Within MACE-MPA-0 (machine-learned potential), Al₂B₃Sb₅ [C2, No. 5] is found to have a formation energy from the elements of 0.25 eV atom⁻¹.

scheelite-type zirconium orthogermanate (uniaxial strain ε = +1.5% along [001]) was studied in GLLB-SC (remark: doubtful), where its hole effective mass m_h* harmonically averaged over directions equals 1.732 m0.

MoFeCdAl₉ intermetallic [P6̄m2, No. 187] was studied in PBE, where its cell volume per atom equals 16.6 A^3/atom.

Pb₃HfTi₂O₉ (lead hafnium titanium oxide) [P4/mmm, No. 123] was studied in AM05 (remark: doubtful), where its hole effective mass m_h* harmonically averaged over directions equals 1.642 m0.

BaAl₄ intermetallic [I4/mmm, No. 139] (pressure: 4 GPa) was studied in r²SCAN, where its relative volume variation equals -6.297 %.

Within LDA, a sheet of Bi₂Sb₂Se₃Te₃ (+0.8% equibiaxial in-plane strain) is found to have an ionization potential (IP) of 5.44 eV.

Mn₂SSe [P3m1, No. 156] (with the lattice vectors of Zn₂SSe) was studied in PBE, where its net magnetic moment μ equals 2.33 Bohr magnetons per atom.

Within r²SCAN, Hf₂O₈SiSn [I4̄m2, No. 119] (remark: doubtful) is found to have a hole effective mass m_h* harmonically averaged over directions of 3.872 m0.

Within PBE, GeO₈Zr₃ [Pmmm, No. 47] (uniaxial strain ε = +1% along [010]) is found to have a calculated min. direct gap of 1.229 eV.

NaLiSc₂Te₄ (sodium lithium scandium telluride) [P4/mmm, No. 123] was studied in PBE, where its bulk modulus K equals 46 GPa.

Fe₂Mn₂O₉Sb₂ [P2₁/c, No. 14] was studied in PBE+U, where its formation energy from the elements equals -1.81 eV atom⁻¹.

Within r²SCAN, a sheet of Hf4ZrSe10 (+4.8% biaxial strain in its plane) is found to have an ionization potential (IP) of 6.34 eV.